At the PBEsol level, NbWAu8 in P4/m (at the lattice parameters of NbWPd8) shows a R(589 nm) of 46.47 %, a refractive index at a wavelength of 589 nm of 3.704, a k at 589 nm of 2.356, a refractive index at a wavelength of 193 nm of 1.430 and a k at 193 nm of 2.059. According to PBEsol, NiCo2Ge2 in Pmma has a R(589 nm) of 49.10 %, a refractive index at a wavelength of 589 nm of 2.582, a k at 589 nm of 2.732, a refractive index at a wavelength of 193 nm of 1.647 and a k at 193 nm of 2.538. In the lab, unstrained SnS2 (P-3m1) shows a refractive index of 2.85 (in the basal plane). According to rev-vdW-DF2, SnS2 in P-6m2 (at the lattice parameters of MoS2) has a R(589 nm) of 16.23 %, a refractive index at a wavelength of 589 nm of 1.933, a k at 589 nm of 0.792, a refractive index at a wavelength of 193 nm of 1.797 and a k at 193 nm of 2.294. At the r²SCAN+rVV10 level, Cr3Ni in Pm-3n shows a R(589 nm) of 70.98 %, a refractive index at a wavelength of 589 nm of 3.573, a k at 589 nm of 5.324, a refractive index at a wavelength of 193 nm of 0.817 and a k at 193 nm of 2.478. According to PBEsol, NiSeS in P213 has a R(589 nm) of 55.33 %, a refractive index at a wavelength of 589 nm of 3.475, a k at 589 nm of 3.330, a refractive index at a wavelength of 193 nm of 1.680 and a k at 193 nm of 1.383. At the PBEsol level, Y2CoNi4Si3 in P-4m2 (+2% uniaxial strain along [100], other dimensions held) shows a R(589 nm) of 54.68 %, a refractive index at a wavelength of 589 nm of 2.355, a k at 589 nm of 3.087, a refractive index at a wavelength of 193 nm of 1.868 and a k at 193 nm of 1.998. According to r²SCAN+rVV10, BaNb4O6 in P4/mmm has a R(589 nm) of 45.47 %, a refractive index at a wavelength of 589 nm of 3.161, a k at 589 nm of 2.423, a refractive index at a wavelength of 193 nm of 1.733 and a k at 193 nm of 1.432. At the r2SCAN level, Mn4Pt5Ni in P4/mmm (P = 1.5 GPa) shows a R(589 nm) of 58.82 %, a refractive index at a wavelength of 589 nm of 2.408, a k at 589 nm of 3.432, a refractive index at a wavelength of 193 nm of 1.367 and a k at 193 nm of 1.980. At the r2SCAN level, Ag2WBr6 in R-3 shows a R(589 nm) of 18.59 %, a refractive index at a wavelength of 589 nm of 2.236, a k at 589 nm of 0.718, a refractive index at a wavelength of 193 nm of 2.253 and a k at 193 nm of 0.875. According to PBEsol, Zr2WSi2 in P4/mbm (+0.8% equibiaxial strain in (001)) has a R(589 nm) of 49.97 %, a refractive index at a wavelength of 589 nm of 3.528, a k at 589 nm of 2.776, a refractive index at a wavelength of 193 nm of 2.377 and a k at 193 nm of 2.451. According to r2SCAN, Ta2MoSiC4 in P3m1 has a R(589 nm) of 46.64 %, a refractive index at a wavelength of 589 nm of 2.536, a refractive index at a wavelength of 193 nm of 2.062 and a k at 193 nm of 2.105. At the GW (G0W0 from PBEsol) level, GaNbF8 in Amm2 (on the lattice of InNbF8) shows a R(589 nm) of 4.098 %, a refractive index at a wavelength of 589 nm of 1.508, a k at 589 nm of 0.000, a refractive index at a wavelength of 193 nm of 1.612 and a k at 193 nm of 0.000. At the MVS level, Hg4Se3S in Pm (remark: doubtful: the cells may differ in a second way, such as a distortion that only some of them made, so their differences needn't come from the stated change) shows a R(589 nm) of 24.22 %. At the MS2 level, V5RhIn2 in P-4m2 shows a R(589 nm) of 60.38 %, a refractive index at a wavelength of 589 nm of 3.121, a k at 589 nm of 3.812, a refractive index at a wavelength of 193 nm of 1.244 and a k at 193 nm of 1.852. At the r2SCAN level, Ga3Al3N5P in Pmm2 (-0.5% uniaxial strain along [010]) shows a R(589 nm) of 17.82 %, a refractive index at a wavelength of 589 nm of 2.457, a k at 589 nm of 0.090, a refractive index at a wavelength of 193 nm of 2.702 and a k at 193 nm of 1.759. According to mBEEF, Ti3Ge in Pm-3n has a R(589 nm) of 59.03 %, a refractive index at a wavelength of 589 nm of 2.418, a k at 589 nm of 3.453, a refractive index at a wavelength of 193 nm of 2.050 and a k at 193 nm of 2.494. According to AK13, InB3N2P2 in Pmm2 (+1.5% equibiaxial strain in (010)) has a R(589 nm) of 28.69 %, a refractive index at a wavelength of 589 nm of 2.772, a k at 589 nm of 1.149, a refractive index at a wavelength of 193 nm of 2.657 and a k at 193 nm of 0.656. At the PBEsol level, ordered Ir2Te1.25S1.75 in P1 (+2.4% equibiaxial strain in (001)) shows a R(589 nm) of 49.45 %, a refractive index at a wavelength of 589 nm of 4.171, a k at 589 nm of 2.503, a refractive index at a wavelength of 193 nm of 1.726 and a k at 193 nm of 2.133. According to r2SCAN, ScTi3Bi2P2 in P3m1 has a R(589 nm) of 46.62 %, a refractive index at a wavelength of 589 nm of 3.558, a k at 589 nm of 2.426, a refractive index at a wavelength of 193 nm of 1.449 and a k at 193 nm of 2.130. According to WC, Zn2Hg2SSe3 in P-421m has a R(589 nm) of 28.68 %, a refractive index at a wavelength of 589 nm of 3.036, a k at 589 nm of 0.859, a refractive index at a wavelength of 193 nm of 1.994 and a k at 193 nm of 1.643. At the PBEsol level, Mn4CoAl5 in P4/mmm ((001) in-plane biaxial strain of +1%, no out-of-plane cell relaxation) shows a R(589 nm) of 50.16 %, a refractive index at a wavelength of 589 nm of 2.480, a k at 589 nm of 2.792, a refractive index at a wavelength of 193 nm of 2.158 and a k at 193 nm of 2.618. At the PBEsol level, TiRu6Al in Pmm2 shows a R(589 nm) of 67.48 %, a refractive index at a wavelength of 589 nm of 4.217, a k at 589 nm of 4.965, a refractive index at a wavelength of 193 nm of 0.814 and a k at 193 nm of 2.498. According to PBEsol, Cs2MoF6 in P-3m1 has a R(589 nm) of 6.643 %, a refractive index at a wavelength of 589 nm of 1.694, a k at 589 nm of 0.000 and a refractive index at a wavelength of 193 nm of 1.346. According to PBEsol, Sc2Cu2Ga in P4/mbm has a R(589 nm) of 53.89 %, a refractive index at a wavelength of 589 nm of 2.865, a k at 589 nm of 3.149, a refractive index at a wavelength of 193 nm of 1.240 and a k at 193 nm of 1.887.